First-principles data

## HfNiRhSn (F-43m)
r2SCAN meta-GGA results
plasma frequency: 3.81 eV
rms Fermi velocity: 3.84 ×10⁵ m/s
resistivity times mean free path: 13.4 ×10⁻¹⁶ Ω m²